First-principles data

| compound | space group | system | functional | remark | result |
|---|---|---|---|---|---|
| Nb7Ir6 | R-3m | - | PBEsol | - | bulk modulus 270 GPa |
| Al2GeLa8(100) | C2/m, #12 | d_slab = 8.8 Å | r2SCAN+SOC | - | density of states within about 0.2 eV of the Fermi level 1.089 states/eV per atom |
| As3Fe2Ti4 | Amm2, #38 | - | LDA | - | magnetic moment 0.26 μB per atom |
| ordered Ba0.5Ca0.5S(11-20) | P63/mmc, #194 | d_slab = 6.2 Å | PBEsol | - | surface energy 0.74 J/m² |
| GeNi6Zn2 | P-62m, #189 | - | r2SCAN+rVV10 | - | volume 11.2 Å³ per atom |
| ZnS2C2O6F6 | R-3 | sheet, 2 layers | HSE06+D3 | - | electron effective mass 1.13 electron masses |
| Sr6PtBi2 | P-62m | - | PBEsol | - | lowest optical phonon at the zone centre (negative if imaginary) 42.27 cm⁻¹ |
| AlBaCu2(11-20) | R-3m, #166 | d_slab = 12.8 Å | HSE06 | - | calculated band gap 0.00 eV |
| wurtzite MnTe(11-20) | P63mc, #186 | d_slab = 6.6 Å | LDA | not the ground state; doubtful: it includes the strain energy of another functional's geometry | surface energy 0.50 J/m² |
| GeSb2Zr6(10-10) | P-62m, #189 | d_slab = 13.0 Å | BEEF-vdW | - | density of states within about 0.2 eV of the Fermi level 0.888 states/eV per atom |
| Mn2RuZnN | P4/mmm | neutral Ru vacancy, 40-atom cell, from the pure elements | r2SCAN+rVV10 | doubtful: it includes the strain energy of another functional's geometry | formation energy 0.27 eV |
| AlInMgO4 | Cm, #8 | neutral O vacancy defect (Vac(O)) (next to 1 Al, 1 In and 2 Mg), calculated in a cell of 28 atoms | r2SCAN | - | calculated widest gap near the Fermi level 2.149 eV; calculated gap between filled and empty levels 2.149 eV |